Calculated properties

formula & symmetry & case & method & result \\
\hline
Ru₉Ir₅ & P3m1 & cobalt atom occupying a ruthenium lattice site (site 4 of 9), 3.7% Co doping & r²SCAN+rVV10 & density of states N(E) averaged over approximately E_F ± 0.4 eV 0.861 states/eV per atom; spin polarization P close to the Fermi level -0.81 %; highest spin magnetic moment among all atomic sites 1.804 μB \\
ZrNb₄VN₆ & R3 & neutral niobium-on-zirconium antisite defect, supercell of 48 atoms & r²SCAN-L & density of states N(E) averaged over approximately E_F ± 0.4 eV 0.320 states/eV per atom \\